We ran r2SCAN+rVV10 on Ru(0001)-(2×2)-O (0.25 ML, hcp sites) after adsorption of 7.9 Cl/nm² (1.01 nm² slab cell) (remark: from a provisional projection) and found that its average Cl–Ru ICOHP of added Cl bonded to 1 Ru is -3.39 eV and its ⟨ICOBI⟩(Cl–Ru), added Cl, CN_Ru = 1 is 0.51.